Calculated properties

| Compound | Symmetry | Case | Theory | Remark | Result |
|---|---|---|---|---|---|
| RbKTlFeO4 | I-4 | - | PBEsol | not the ground state | E_f -1.22 eV/atom |
| Zr3Ru4Ga | R-3m | In substituting for Ga, 1 in 4 | PBEsol | - | N(E) within ~0.4 eV of EF 0.405 states/eV per atom |
| lead oxide (Pb₃O₄) | P4₂/mbc, No. 135 | Au atom occupying a Pb lattice site (Au_{Pb}) (3-fold site), 1 in 12 | PBEsol | - | energy of substitution 3.40 eV |
| D019 SnTi₃ | - | Pb atom occupying a Sn lattice site (Pb_{Sn}), 25% Pb | r2SCAN | - | unit-cell parameter a 5.903 Å; c-axis length 4.763 Å; avg. dopant–NN distance (12 neighbors) 2.959 Å; relative change in mean atomic volume 0.761 % |
| lead cadmium tin telluride (Pb₃CdSnTe₅) | Cm, No. 8 | (010) facet, 6.7 Å film | HSE06 | - | calculated energy band gap 0.77 eV |
| zirconium nickel germanide (ZrNi₃Ge₂) | P6₃/mmc, No. 194 | Ti atom occupying a Zr lattice site (Ti_{Zr}), 1 in 6 | PBEsol | - | energy of substitution 0.90 eV |
| SnZrS₂Se₂ | Pmn2₁, No. 31 | 2D form, 2 layers | MS-B86bl | doubtful | ionization energy 6.18 eV |
| PdAuIn₂ intermetallic | P4/mmm, No. 123 | - | PET-OMAD-S (machine-learned potential) | - | bulk modulus 106 GPa |
| palladium telluride (Pd₅Te) | C2/m, No. 12 | - | PBEsol | - | average distance from Pd to its 12 nearest neighbors 2.802 Å |
| V₂CS | P6₃/mmc, No. 194 | Mg atom occupying a vanadium lattice site (Mg_{V}), 1 in 16 | PBEsol | - | N(E) within ~0.4 eV of EF 0.647 states/eV per atom |
| scandium zinc sulfide (Sc₄ZnS₂) | P2₁/m, No. 11 | - | r²SCAN+D3(BJ)-ATM | - | N(E) within ~0.4 eV of EF 0.612 states/eV per atom |
| indium tantalum oxide (InTaO₄) | Cmmm, No. 65 | (100) facet, 16.9 Å film | MACE-MPA-0 (machine-learned potential) | - | surface energy per unit area 1.73 J/m^2 |